DFT results

At the ωB97M-V//r2SCAN+rVV10 level, the reaction Al* + DME(g) → Al(DME)* (DME = 1,2-dimethoxyethane) at the added Al atom (originally bonded to 5 F) on (01-12) face of α-AlF3 after addition of one AlF3 formula unit (1.92 nm² cell) (remark: not checked against measurements; a state may be metastable) shows a ΔE_rxn for the ligand-uptake step of -2.14 eV. According to ωB97M-V//r2SCAN+rVV10, the reaction HfH3* + F* + SiH4(g) → HfH4* + SiH3F(g) at a top Hf atom (originally bonded to 6 F) on amorphous-phase HfOF2 (1.39 nm² cell) (remark: not checked against measurements; one site of one small amorphous model) has a ΔE_rxn for the ligand-uptake step of 0.71 eV. According to RPBE//r2SCAN+rVV10, the reaction Ni(PF3)3* + PF3(g) → Ni(PF3)4* at the added Ni atom (originally bonded to 3 Ni) on Ni(111) with an adatom (1.30 nm² cell) (remark: not checked against measurements; a state may be metastable) has a ΔE_rxn for the ligand-uptake step of 0.01 eV. At the rev-vdW-DF2//r2SCAN+rVV10 level, the reaction Li* + F* + iPrOH(g) → Li(OiPr)* + HF(g) at a top Li atom (originally bonded to 5 F) on LiF surface with (100) orientation (1.18 nm² cell) (remark: not checked against measurements) shows a ΔE_rxn for the ligand-uptake step of 1.03 eV. At the RPBE//r2SCAN+rVV10 level, the reaction Hf* + en(g) → Hf(en)* (en = ethylenediamine) at a top Hf atom (originally bonded to 6 F; already out on the surface, 6.3 Å from its lattice site) on fluorinated monoclinic HfO2(-111), with 18.3 F per nm² (in a rebuilt form of the surface, 1.31 nm² cell) (remark: not checked against measurements; includes a rearrangement of the surface; the surface has many rebuilt forms, and lower ones may exist; the surface is metastable, as it has a lower form) shows a ΔE_rxn for the ligand-uptake step of -1.13 eV. According to rev-vdW-DF2//r2SCAN+rVV10, the reaction Sn(SCH3)3* + F* + CH3SH(g) → Sn(SCH3)4* + HF(g) at a top Sn atom (originally bonded to 6 F) on SnF4 surface with (001) orientation (1.65 nm² cell) (remark: not checked against measurements; a state may be metastable) has a ΔE_rxn for the ligand-uptake step of -0.25 eV. At the HSE06-D3(BJ)//r2SCAN+rVV10 level, the reaction Ni(C2H5)* + F* + Zn(C2H5)2(g) → Ni(C2H5)2* + ZnF(C2H5)(g) at a top Ni atom (originally bonded to 5 F) on NiF2 surface with (110) orientation (1.20 nm² cell) (remark: not checked against measurements; electrons also move or pair) shows a ΔE_rxn for the ligand-uptake step of 1.62 eV. According to ωB97M-V//r2SCAN+rVV10, the reaction Zr(N2H4)* + N2H4(g) → Zr(N2H4)2* at a top Zr atom (originally bonded to 6 F; already out on the surface, 6.4 Å from its lattice site) on ZrO2(-111) (monoclinic, fluorinated surface, 18.0 F/nm²) (in a rebuilt form of the surface, 1.33 nm² cell) (remark: not checked against measurements; a state may be metastable; includes a rearrangement of the surface; the surface has many rebuilt forms, and lower ones may exist; the surface is metastable, as it has a lower form) has a ΔE_rxn for the ligand-uptake step of -1.97 eV. At the ωB97M-V//r2SCAN+rVV10 level, the reaction Ga* + F* + HNMe2(g) → Ga(NMe2)* + HF(g) at the added Ga atom (originally bonded to 6 F) on GaF3(01-12) + 1 GaF3 unit (2.01 nm² cell) (remark: not checked against measurements; a state may be metastable) shows a ΔE_rxn for the ligand-uptake step of -0.43 eV. At the RPBE//r2SCAN+rVV10 level, the reaction Ga(acac)* + Hacac(g) → Ga(acac)2* + H* (on O) at a top Ga atom (originally bonded to 3 O) on bare β-Ga2O3(010) (1.37 nm² cell) (remark: not checked against measurements; a state may be metastable; crowded by its periodic images; the surface is metastable, as it has a lower form) shows a ΔE_rxn for the ligand-uptake step of -1.06 eV. At the HSE06-D3(BJ)//r2SCAN+rVV10 level, the reaction Hf* + F* + Si(CH3)3(OCH3)(g) → Hf(OCH3)* + SiF(CH3)3(g) at the added Hf atom (originally bonded to 6 F) on HfF4(100) with one added HfF4 unit (1.52 nm² cell) (remark: not checked against measurements) shows a ΔE_rxn for the ligand-uptake step of -0.39 eV. At the rev-vdW-DF2//r2SCAN+rVV10 level, the reaction Hf(hfac)3* + F* + Hhfac(g) → Hf(hfac)4* + HF(g) at a top Hf atom (originally bonded to 6 F) on HfF4 surface with (-111) orientation (1.78 nm² cell) (remark: not checked against measurements; a state may be metastable) shows a ΔE_rxn for the ligand-uptake step of 1.02 eV. At the rev-vdW-DF2//r2SCAN+rVV10 level, the reaction Cd(NMe2)* + F* + HNMe2(g) → Cd(NMe2)2* + HF(g) at a top Cd atom (originally bonded to 7 F) on CdF2(111) (1.50 nm² cell) (remark: not checked against measurements; a state may be metastable) shows a ΔE_rxn for the ligand-uptake step of 1.01 eV. According to r2SCAN+rVV10, the reaction Ga* + Cl* + H(Me2amd)(g) → Ga(Me2amd)* + HCl(g) (Me2amd = N,N'-dimethylacetamidinate) at a top Ga atom (originally bonded to 3 N and 2 Cl) on (0001) surface of GaN with an Cl : top-Ga ratio of 3 : 4 (1.05 nm² cell) (remark: not checked against measurements; the polar slab has an unscreened field) has a ΔE_rxn for the ligand-uptake step of 0.21 eV. At the r2SCAN+rVV10 level, the reaction Ag* + CO(g) → Ag(CO)* at a top Ag atom (originally bonded to 4 Cl) on AgCl surface with (100) orientation (1.81 nm² cell) (remark: not checked against measurements; the whole slab distorted, so it may not be the real surface) shows a ΔE_rxn for the ligand-uptake step of -0.45 eV. According to r2SCAN+rVV10, the reaction Ca(HCOO)* + HCOOH(g) → Ca(HCOO)2* + H* (on O) at a top Ca atom (originally bonded to 5 O) on clean CaO(100) slab (1.37 nm² cell) (remark: not checked against measurements; a state may be metastable) has a ΔE_rxn for the ligand-uptake step of -2.04 eV. At the rev-vdW-DF2//r2SCAN+rVV10 level, the reaction Co* + PEt3(g) → Co(PEt3)* at the added Co atom (originally bonded to 4 Cl) on CoCl2(10-14) + 1 CoCl2 unit (1.49 nm² cell) (remark: not checked against measurements) shows a ΔE_rxn for the ligand-uptake step of -2.20 eV. At the HSE06-D3(BJ)//r2SCAN+rVV10 level, the reaction Sc(CF3COO)2* + CF3COOH(g) → Sc(CF3COO)3* + H* (on O) at a top Sc atom (originally bonded to 5 O) on clean (111) surface of bixbyite Sc2O3 (1.67 nm² cell) (remark: not checked against measurements; a state may be metastable) shows a ΔE_rxn for the ligand-uptake step of -2.21 eV. At the r2SCAN+rVV10 level, the reaction Zr(CH3)3* + F* + Al(CH3)3(g) → Zr(CH3)4* + AlF(CH3)2(g) at a top Zr atom (originally bonded to 6 F) on amorphous-phase ZrF4 (1.39 nm² cell) (remark: not checked against measurements; one site of one small amorphous model) shows a ΔE_rxn for the ligand-uptake step of 1.64 eV. At the r2SCAN+rVV10 level, the reaction Sn(C2H5)* + F* + Zn(C2H5)2(g) → Sn(C2H5)2* + ZnF(C2H5)(g) at a top Sn atom (originally bonded to 5 O and 1 F) on fluorinated rutile SnO2(110) surface with F coverage of 9.3 nm⁻² (1.29 nm² cell) (remark: not checked against measurements; a state may be metastable; sensitive to the slab's thickness) shows a ΔE_rxn for the ligand-uptake step of 2.14 eV. At the rev-vdW-DF2//r2SCAN+rVV10 level, the reaction Mn* + Cl* + NH3(g) → Mn(NH2)* + HCl(g) at a top Mn atom (originally bonded to 5 Cl) on MnCl2 surface with (10-14) orientation (1.58 nm² cell) (remark: not checked against measurements) shows a ΔE_rxn for the ligand-uptake step of 0.89 eV. According to rev-vdW-DF2//r2SCAN+rVV10, the reaction Cu* + Cl* + Hacnac(g) → Cu(acnac)* + HCl(g) (acnac = 4-iminopent-2-en-2-olate) at a top Cu atom (originally bonded to 4 Cl) on CuCl2(001) (1.67 nm² cell) (remark: not checked against measurements; a lower magnetic state may exist; its electronic state is in doubt) has a ΔE_rxn for the ligand-uptake step of 0.41 eV. According to rev-vdW-DF2//r2SCAN+rVV10, the reaction Y(acac)2* + F* + Hacac(g) → Y(acac)3* + HF(g) at the added Y atom (originally bonded to 6 F) on YF3(010) + 1 YF3 unit (1.66 nm² cell) (remark: not checked against measurements) has a ΔE_rxn for the ligand-uptake step of 0.21 eV. According to ωB97M-V//r2SCAN+rVV10, the reaction Ba* + pyridine(g) → Ba(py)* (py = pyridine) at a top Ba atom (originally bonded to 7 F) on BaF2 surface with (111) orientation (1.48 nm² cell) (remark: not checked against measurements) has a ΔE_rxn for the ligand-uptake step of -0.57 eV. At the HSE06-D3(BJ)//r2SCAN+rVV10 level, the reaction Ni* + Cl* + H(Me2amd)(g) → Ni(Me2amd)* + HCl(g) (Me2amd = N,N'-dimethylacetamidinate) at the added Ni atom (originally bonded to 4 Cl) on NiCl2(10-14) + 1 NiCl2 unit (1.44 nm² cell) (remark: not checked against measurements) shows a ΔE_rxn for the ligand-uptake step of -0.60 eV. According to rev-vdW-DF2//r2SCAN+rVV10, the reaction Cu(CO)* + CO(g) → Cu(CO)2* at a top Cu atom (originally bonded to 3 Cl) on CuCl surface with (110) orientation (1.60 nm² cell) (remark: not checked against measurements; a state may be metastable; the whole slab distorted, so it may not be the real surface) has a ΔE_rxn for the ligand-uptake step of -0.45 eV. According to rev-vdW-DF2//r2SCAN+rVV10, the reaction Ti(Me2amd)* + H(Me2amd)(g) → Ti(Me2amd)2* + H* (on O) (Me2amd = N,N'-dimethylacetamidinate) at a top Ti atom (originally bonded to 5 O) on bare rutile TiO2(110) (1.15 nm² cell) (remark: not checked against measurements; a state may be metastable; crowded by its periodic images; sensitive to the slab's thickness) has a ΔE_rxn for the ligand-uptake step of -0.14 eV. At the rev-vdW-DF2//r2SCAN+rVV10 level, the reaction Al(NH2)2* + F* + NH3(g) → Al(NH2)3* + HF(g) at a top Al atom (originally bonded to 3 F and 3 O) on fluorinated alpha-Al2O3(0001), 10.2 F/nm² (in a rebuilt form of the surface, 1.37 nm² cell) (remark: not checked against measurements; the surface has many rebuilt forms, and lower ones may exist) shows a ΔE_rxn for the ligand-uptake step of 0.84 eV. At the HSE06-D3(BJ)//r2SCAN+rVV10 level, the reaction Y(NMe2)* + F* + Ga(NMe2)3(g) → Y(NMe2)2* + GaF(NMe2)2(g) at a top Y atom (originally bonded to 3 O and 3 F) on Y2O3(111) (bixbyite, Ia-3, fluorinated surface, 3.1 F/nm²) (1.94 nm² cell) (remark: not checked against measurements; a state may be metastable) shows a ΔE_rxn for the ligand-uptake step of 1.27 eV. According to HSE06-D3(BJ)//r2SCAN+rVV10, the reaction Pb(OCH3)* + F* + CH3OH(g) → Pb(OCH3)2* + HF(g) at a top Pb atom (originally bonded to 7 F) on beta-PbF2 (111) (1.35 nm² cell) (remark: not checked against measurements; may include a rearrangement of the surface) has a ΔE_rxn for the ligand-uptake step of 0.57 eV. At the r2SCAN+rVV10 level, the reaction La* + Cl* + H2O(g) → La(OH)* + HCl(g) at a top La atom (originally bonded to 8 Cl) on LaCl3(10-10) (1.96 nm² cell) (remark: not checked against measurements) shows a ΔE_rxn for the ligand-uptake step of 0.35 eV. According to RPBE//r2SCAN+rVV10, the reaction Al* + F* + HCOOH(g) → Al(HCOO)* + HF(g) at a top Al atom (originally bonded to 3 N and 3 F) on (0001) surface of AlN with an F : top-Al ratio of 3 : 4 (1.33 nm² cell) (remark: not checked against measurements; the polar slab has an unscreened field) has a ΔE_rxn for the ligand-uptake step of -0.89 eV.